DFT results

ZrNiAgSi2 (I-4m2)
functional: HSE06
compression modulus: 157 GPa